First-principles data

Compound & Space group & System & Functional & Remark & Electron-phonon coupling constant λ & Electrons' mean free path at 300 K [nm] \\
\hline
rutile RuO2 & - & (110) in-plane biaxial strain of +3%, no out-of-plane cell relaxation & DFT-r2SCAN & - & 0.501 & 5.184 \\
V6PtCd & Pm-3 & - & DFT-r2SCAN & doubtful & 0.931 & 1.109 \\